Calculated properties

r²SCAN run on Nb1 O5 Ta1 (P2/m, monoclinic) finished: atomic volume = 12.4 Å3/atom
GGA-PBE run on Bi1 Cr1 Pb1 Se6 Sr1 (F-43m, cubic) finished: atomic volume = 28.6 Å3/atom
PBE+D3 run on ordered In0.25Ga0.75Sb (Amm2, orthorhombic) finished: atomic volume = 31.3 Å3/atom
GFN1-xTB (tight binding) run on B1 Ga7 P8 (Pm, monoclinic) finished: atomic volume = 21.0 Å3/atom